Computed values

HISS predicts that a tantalum interstitial defect (Ta(i)) in wurtzite GaN (space group No. 186) (spin magnetic moments of 1 and 0 μB in charge states +2 and +1, respectively, metastable in charge state +2) (remark: the same atoms are lower as another defect) has a configuration-coordinate difference ΔQ between the q = +2 and q = +1 equilibrium geometries of 6.76 amu^½ Å and a largest atomic displacement between the +2 and +1 charge states of 0.43 angstrom. r²SCAN ΔSCF on r²SCAN+rVV10 geometries gives a Cl atom (bonded to In, and to Hf of the surface) of intact adsorbed InCl3 on a-HfO2 (6.7 OH/nm²) (0.84 nm⁻² coverage) (remark: its lab check passed, but had no case like this; one small patch, and a learned potential made the glass) a BE(Cl 2p3/2) relative to E_vac of the surface prior to adsorption (single-line experimental calibration) of 203.27 eV. transition-state theory on r²SCAN+rVV10 predicts that a single Sn adatom at a B step (with a triangular microfacet) of Cu(111) (remark: this method missed its lab check on barriers) has a rate constant k(25 °C) per path for hops along the step's lower edge of 1.6e+07 s⁻¹, a rate constant k(100 °C) per path for hops along the step's lower edge of 1.6e+08 s⁻¹, a rate constant k(250 °C) per path for hops along the step's lower edge of 2.3e+09 s⁻¹ and a rate constant k(400 °C) per path for hops along the step's lower edge of 9.9e+09 s⁻¹. HISS predicts that hydrogen interstitial (H_i) in a-Ga-Sn-Zn-O with Ga:Sn:Zn = 1:2:4 (remark: a learned potential made the glass; leaves out levels buried in the valence band) has a σ of the occupied KS level of H over sites, charge -1 of 0.38 eV. B3LYP-D4/C-PCM gives the second intermediate in the aqueous cleavage of the Ge-Ge bond of Ge(GeH3)(OH)2-GeH3 (a cluster model of germanium) by HF2⁻ (4 further explicit waters, etchant at 1 mol/L, associative path; at this point: with the bond broken and a new group on the center) a d(Ge–Ge) for the bond to the leaving group of 4.108 angstrom, an interatomic distance between Ge and F in the new bond of 1.793 angstrom and an angle between the newly formed bond and the leaving-group bond of 148 degrees. r²SCAN molecular dynamics predicts that the recoil ejection of GeHSiF3 from the surface of H-passivated Si0.5Ge0.5(100)-2×1 (one H on every dimer atom) after an uptake of 3.3 HF/nm² (GeHSiF3 group with 2 Ge–Ge bonds to the solid and its Ge at 3.13 Å below the outermost atom, launched as a whole with 6.279 eV along the outward normal, 1.22 nm² surface cell, T = 0 K, single trajectory) has an atomic-sphere magnetic moment of the GeHSiF3 group at t = 316.3 fs of 0.00 μ_B. ωB97M-V/C-PCM//B3LYP-D4 predicts that H3O⁺-mediated Si–O bond hydrolysis in Si(OH)2F–OSi(OH)3 (SiO2 cluster model) in aqueous solution (associative attack at 1 molar etchant, with 4 more water molecules included explicitly) (remark: this method missed its lab check; the change with temperature is unreliable; probably too high, as the hydronium must stay beside the bond) has a log10 of the reaction rate per bond in 1/s from the Eyring equation at 80 °C with 1 M etchant of -0.4 and a log10 of the reaction rate per bond in 1/s from the Eyring equation at 160 °C with 1 M etchant of -0.3. r²SCAN+rVV10 predicts that the band of the bend of OH bonded to two Al (mixed with the bend of OH bonded to two Al and Mo; the highest in wavenumber of 7 such; one mode per cell) at the reacting site before the step O-H* + (O)2MoF4* → (O)3MoF3* + HF (earlier: MoF6 binds at O-H and loses F as HF, then the grafted group loses F as HF to another O-H) on hydroxylated α-Al2O3(0001) surface with 15.3 bridging OH groups per nm² (1.4 nm² supercell) has a proportion of the band due to the named motion of 77 %. DFT-r2SCAN predicts that Ar bound to the Si vacancy in Mo3Si (space group No. 223) (Ar in 12-fold Mo coordination) has a minimum Ar-Mo distance of 2.73 angstrom and an off-center displacement of Ar from the vacancy at the nearest ideal Si site of 0.10 angstrom. ωB97M-V/C-PCM//B3LYP-D4 predicts that Si–O bond cleavage in SiF3-OSi(OH)3 (a cluster model of SiO2) by H3PO4 in aqueous solution (associative attack at 1 molar etchant, with 2 more water molecules included explicitly) (remark: this method missed its lab check) has a ΔG(separated reactants → adduct IM3) at 25 °C of 32.2 kJ mol⁻¹ and a relative Gibbs energy of the post-reaction complex (25 °C, separated reactants as zero) of 32.9 kJ mol⁻¹. DFT-r2SCAN gives an In atom (bonded to 5 O; to 6 O without the defect; 2.49 Å from the defect) at an O vacancy with one H 3.7 Å away (charge +1; as H on metal; the missing O was bonded to 3 In and 2 Zn; the metals nearest to the vacant site are Zn at 2.2 Å, In at 2.2 Å, In at 2.3 Å, In at 2.5 Å and Zn at 2.5 Å) in amorphous In-Ga-Zn-O (In:Ga:Zn = 2:1:3) (remark: not checked against measurements; a learned potential made the glass; without the cell's charged background, about 0.2 eV higher per unit of positive charge; with the core hole its sign may differ) an initial-state ΔBE(In 1s) vs. the In mean in the defect-free film of -0.01 eV and an initial-state ΔBE(In 1s) vs. the same atom without the defect of 0.33 eV. DFT-HSE06 predicts that the fluorine-sulfur pair (FO–SO) in alpha-quartz SiO2 (space group No. 154) (charge 0, spin 1/2, about C1 symmetry, nucleus: O with 2 Si at 1.62 to 1.64 Å, 1.64 Å from the atom with the most spin) (remark: this charge is never the stable one) has a ¹⁷O HFC principal value Aii (lowest in magnitude) of -24.4 MHz, a ¹⁷O HFC principal value Aii (second largest in magnitude) of -25.4 MHz, a ¹⁷O HFC principal value Aii (greatest in magnitude) of -56.8 MHz and a core contribution to the ¹⁷O Fermi contact term of 7.97 MHz. r²SCAN with HSE06 band edges gives germanium at the magnesium position (GeMg) in MgZn3Se4 (space group No. 215) (chemically ordered alloy) an E_ZPL (electron capture, initial charge +2) of 1.43 eV, a Franck–Condon relaxation energy on electron trapping by the +2 charge state of 0.59 eV, a mean phonon energy ħω for electron capture at q = +2 of 24 meV, a lower bound on the electron–phonon coupling strength (Huang–Rhys S) for electron capture at defect charge +2 of 24.7, a classical activation energy for non-radiative electron capture by a centre of charge +2 of 0.30 eV and an emission FWHM at 300 K for electron capture in charge state +2 of 0.43 eV. RPBE//rev-vdW-DF2 predicts that the CF3C(O)2CHC(CF3)O* + O* → CF3C(O)2CC(CF3)O* + OH* step on the (100) surface of Ir has an activation energy relative to the separately adsorbed reactants of 0.85 eV. r²SCAN + Boltzmann transport with a constant mean free path predicts that Co2PdTa4Se12 (space group C2/m) (r2SCAN structure, axes b < a < c) (remark: not checked against measurements; without dispersion, so weakly bound layers or chains may lie too far apart; its Fermi surface is small, so slight doping could change this greatly) has a transverse orbital magnetoresistance Δρ/ρ at Bλ = 100 T nm (averaged over three axes) of 5.7 %, a transverse orbital magnetoresistance Δρ/ρ at Bλ = 1000 T nm (averaged over three axes) of 170 %, an orbital magnetoresistance with field parallel to current (average of three axes, B times mean free path = 100 T nm) of 2.7 % and an orbital magnetoresistance with field parallel to current (average of three axes, B times mean free path = 1000 T nm) of 46 %. DD-RSH-CAM predicts that a lithium interstitial defect (Li(i)) in Al7BN8 (space group No. 8) (chemically ordered alloy) (remark: a lower state may be missing; the carriers may be the host's own; this method missed its lab check) has a donor level (+/0) above Ev of 4.49 eV and a donor level (+/0) below Ec of 1.40 eV. r²SCAN-D4/SMD//B3LYP-D4 gives Si nitride Si-N scission by H3PO4 (SiF3-NHSiF3 cluster, aqueous phase) (associative attack at 1 molar etchant, with 3 more water molecules included explicitly) (remark: this method missed its lab check; the change with temperature is unreliable; ωB97M-V's Si-N barriers are far below those from measured etch rates) a log10 of the reaction rate per bond in 1/s from the Eyring equation at 80 °C with 1 M etchant of 7.1 and a log10 of the reaction rate per bond in 1/s from the Eyring equation at 160 °C with 1 M etchant of 7.2. ωB97M-V//ωB97X-D3(BJ) predicts that the gas-phase dissociation V(tBu)Cl3⁺ (rearranged) → V(tBu)Cl2 + Cl⁺ (remark: not checked against measurements) has a dissociation energy (T = 0 K) of 8.36 eV. PBEsol on r²SCAN+rVV10 geometries predicts that a slab model of the tetragonal Hf0.5Zr0.5O2 (001) surface (P42/nmc, free-standing, 6 cation layers) (cations ordered in alternating Hf and Zr planes, 2 NH3 added to each face of the 26 Å² surface cell, Miller indices for a 3.6 × 3.6 × 5.2 Å cell) (remark: not checked against measurements; the bare film is only metastable; it may have no barrier to the lower form; only metastable) has an average adsorption energy E_ads per NH3 molecule, referenced to the clean slab (negative if favourable) of -0.769 eV. r²SCAN with semicore states predicts that an O atom (bonded to 3 In and 1 Zn at 2.03 to 2.22 Å) in amorphous In-Ga-Zn-O (In:Ga:Zn = 5:1:3) (pristine structure from quench run 6) (remark: such values missed their lab check; a learned potential made the glass) has a ¹⁷O quadrupolar coupling constant C_Q of -1.33 MHz. rev-vdW-DF2//r²SCAN+rVV10 predicts that the reaction F* + H* → HF(g) (recombinative desorption) at the two atoms of one dimer (Ge-F and Ge-H) on otherwise H-passivated Ge(001)-2×1 surface (surface cell area 2.56 nm²) (remark: r2SCAN+rVV10 missed its lab check on barriers) has a barrier height of 1.53 eV and a reverse barrier height with respect to the products in their adsorbed state of 0.37 eV. DFT-r2SCAN predicts that low-density a-SiO2 with one extra Mo atom (q = 0, mean over supercells) (remark: the glass is a bond-switching model) has an atoms-in-molecules charge of Mo at the migration TS of 0.55 e, a M_tot at the migration TS of 4 μ_B, a Mo nearest-neighbor distance at the top of the migration barrier of 2.05 angstrom and a host strain energy at the saddle point of the hop of 1.60 eV. LAK on r²SCAN geometries predicts that an O atom (bonded to 2 Ga and 1 Zn; 3.08 Å from the defect) at an O vacancy (charge +2; the missing O was bonded to 3 Ga and 1 Zn; nearest metals Ga at 1.9 Å, Ga at 2.3 Å, Zn at 2.5 Å, Ga at 2.8 Å and Ga at 3.0 Å) in amorphous Ga-Zn mixed oxide with a molar Ga-to-Zn ratio of 5:1 (remark: such values missed their lab check; a learned potential made the glass; includes a lasting rearrangement of the glass) has a ¹⁷O quadrupolar coupling constant C_Q of 4.44 MHz. r²SCAN on r²SCAN+rVV10 geometries gives an O atom (in C3H8O2Ti; bonded to C and Ti) of the adsorbed product of the step (O)2Ti(OiPr)2* + H2O → (O)2Ti(OH)(OiPr)* + iPrOH (earlier: Ti(OiPr)4 binds at O-H and loses OiPr as iPrOH, then the grafted group loses OiPr as iPrOH to another O-H) on hydroxyl-covered anatase TiO2(001) with a terminal OH density of 4.7 × 10¹⁴ cm⁻² (0.78 nm⁻² coverage) (remark: the real surface's full reconstruction is left out; the product may have lower forms) an O Bader charge (ground state) of -1.15 e, a Bader charge of O with the core hole (hole charge included) of -0.69 e and a Bader electron gain ΔN of the adsorbate in response to core ionization (overestimates the transferred charge) of 0.28.